[DFT-r2SCAN] PdNi3Au3In3 (P3m1), -0.8% biaxial strain in the (0001) plane: volume = 17 Å³ per atom
[r2SCAN+D3(BJ)] Cs6H4ClF (C2/m) (remark: without LO-TO splitting): highest zone-center phonon frequency = 710 cm⁻¹
[DFT-PBEsol] LaCoGa6 (P4/mmm): elastic constant C33 = 154.8 GPa, elastic constant C44 = 45.00 GPa, Poisson's ratio (Hill average) = 0.281, longitudinal speed of sound in a polycrystal = 4.654 km/s, transverse speed of sound in a polycrystal = 2.568 km/s, elastic Debye temperature = 327.8 K
[PBEsol+SOC] GdPdSn (P-62m): net magnetic moment = 2.4 μB per atom
[AM05] BiSF (P4/nmm): shear modulus (Hill average) = 37.41 GPa, Young's modulus (Hill average) = 100.1 GPa, elastic constant C11 = 154.9 GPa, elastic constant C12 = 74.27 GPa, elastic constant C13 = 75.80 GPa
[r2SCAN+rVV10] P (phosphorus) (P42/mnm): energy relative to the Pa-3 structure = -341.8 meV/atom
[DFT-HSE06] ScTiCu (Cmmm): calculated band gap = 0.0 eV
[DFT-PBEsol] InCuFe2S4 (I-42m), -0.75% biaxial strain in the (001) plane: net magnetic moment = 0.0 μB per atom